DFT results

Formula & Space group & Functional & La 5d projected DOS at the Fermi level (states/eV per La atom) & La 4f projected DOS at the Fermi level (states/eV per La atom) & Ag 4d projected DOS at the Fermi level (states/eV per Ag atom) & Al 3p projected DOS at the Fermi level (states/eV per Al atom) \\
\hline
Al$_4$Ag$_4$La$_3$ & No. 71 & r2SCAN & 1.31 & 0.099 & 0.078 & 0.72 \\